Crystal  Symmetry  Case  Theory  Result
Ca1 S4 Sb2  C2/m, No. 12  -  r²SCAN+rVV10  theoretical bandgap 1.26 eV
Ba1 Mg1 O6 Pt2  Cmcm, No. 63  -  HSE06 hybrid DFT  lattice thermal conductivity (LTC) along the highest-LTC direction, HSE06-BTE, 300 K 18.48 W m-1 K-1
Al3 Be4 Si1 Y4  P-6m2, No. 187  (0001) facet  r2SCAN meta-GGA  surface energy γ 1.49 J/m^2
Rb4O  I4/mmm  (103) surface  r²SCAN+rVV10  surface energy γ 0.16 J/m^2
RuN3F2  C2/m  (001) surface  r²SCAN+rVV10  valence band maximum below the vacuum level 5.86 eV
PZT 75/25  Pm, No. 6  -  r²SCANh  V/N 14.1 Å3/atom
HfOS  P213  temperature: 300, carriers: holes, doping: 19  strained cells' stresses (r²SCAN+rVV10)  P-wave modulus M as provided to AMSET 244 GPa
Bi1 Ir3 Sn2  P-62m, No. 189  -  r2SCAN meta-GGA  V/N 20.2 Å3/atom
SrY3Te4  I4/mmm  -  r²SCAN+rVV10  resistivity scaling figure of merit ρ0 × λ 18.9 10⁻¹⁶ Ω m²; ρλ along the best axis 15.2 10⁻¹⁶ Ω m²; resistivity–mean free path product along the least favorable axis 36.4 10⁻¹⁶ Ω m²; transport spin polarization (negative if minority spins dominate) 0.00 %
Ge5 P2 Zn1  P-4m2, No. 115  -  r2SCAN meta-GGA  magnetic moment 0.00 μB/atom
Fe1 Ir1  P4/mmm, No. 123  -  r2SCAN meta-GGA  enthalpy of formation -0.20 eV per atom
LaTh4GaAs4  I4/m  -  r²SCAN+rVV10  V/N 27.7 Å3/atom
Be3 Mg1 Te4  P-43m, No. 215  -  r²SCAN+rVV10  V/N 25.1 Å3/atom
Bi1 Na3 Se3  R3c, No. 161  -  r2SCAN meta-GGA  r2SCAN-calculated ε_inf 6.33
Mn5FeAs4  C2/m  (100) surface  r2SCAN meta-GGA  surface energy γ 0.87 J/m^2
Lu3 O14 Sc1 Si4  P2, No. 3  temperature: 300  Boltzmann equation in r²SCAN  Tr(κL)/3 at 300 K from DFT (r2SCAN) and the Boltzmann transport equation 6.47 W m-1 K-1; smallest principal value of the lattice thermal conductivity tensor at 300 K calculated with the r²SCAN functional 4.90 W m-1 K-1; max/min LTC anisotropy at 300 K (DFT-r2SCAN + BTE) 1.53; r2SCAN Boltzmann-equation mean phonon linewidth relative to frequency at 300 K 1.57 %; Wigner coherence term as a fraction of the total lattice thermal conductivity at 300 K (r2SCAN, Boltzmann transport) 5.32 %
bismuth tetroxide  C2/c, No. 15  -  r2SCAN meta-GGA  rigidity modulus 46 GPa; E 115 GPa
Cs2I4O11  P21  -  HSE06 hybrid DFT  enthalpy of formation -0.57 eV per atom
O5 Rb3 Re1  P2_1, No. 4  -  r2SCAN meta-GGA  density 4.78 g/cm^3; signed distance to the hull of all other phases (positive above) 26 meV/atom; atomisation energy per atom 4.61 eV per atom
RbIn5Te8  I-4m2  temperature: 600, bands: hse06, carriers: holes, doping: 19  strained cells' stresses (r²SCAN+rVV10)  P-wave modulus M as provided to AMSET 37 GPa
Mo3 Ta1  P4/mmm, No. 123  spin-orbit: if heavy  the Boltzmann equation for a metal (r²SCAN, scaled by Ziman's formula, with PBEsol's spin-orbit correction)  r2SCAN Ziman electron-phonon resistivity at 77 K, SOC-corrected where applicable 0.54 μΩ·cm
P1 Se4 Y1  P-1, No. 2  -  r²SCAN+rVV10  enthalpy of formation -0.99 eV per atom
Cd1 Pb1 Se1 Te1  R3m, No. 160  -  HSE06+D3  magnetic moment 0.00 μB/atom
BaPbMnTcO6  F-43m  -  SCAN  theoretical smallest direct band-gap energy Eg,dir 0.70 eV